| Crystal | Space group | Theory | Remark | Highest-frequency Γ mode without LO–TO splitting [cm⁻¹] |
|---|---|---|---|---|
| TaNbVN3 | Pm | MACE-MPA-0 (machine-learned potential) | without LO-TO splitting | 567 |
| Ta2WTiSi4 | Pmm2 | PET-OMAD-S (machine-learned potential) | without LO-TO splitting | 425 |